## alpha-Al2O3, chromium incorporated on the aluminum sublattice, charge -2, spin 5/2, about C3 symmetry, nucleus: Al with 6 O at 1.78 to 2.02 Å, 3.01 Å from the atom with the most spin, mean of 3 alike
hybrid DFT (HSE06) results
remark: the isotropic part lacks core polarization
²⁷Al isotropic hyperfine coupling constant: 0.86 MHz
²⁷Al dipolar hyperfine coupling b (A∥ = a_iso + 2b): 0.68 MHz

## 2H-AlN, pair made of hafnium incorporated on the aluminum sublattice and titanium incorporated on the aluminum sublattice, charge +1, spin 1/2, about Cs symmetry, nucleus: Al with 4 N at 1.87 to 1.91 Å, 2.96 Å from the atom with the most spin, mean of 2 alike
DD-PBE0 on HSE06 geometries results
remark: the isotropic part lacks core polarization
²⁷Al isotropic hyperfine coupling constant: 3.62 MHz
²⁷Al dipolar hyperfine coupling b (A∥ = a_iso + 2b): 0.63 MHz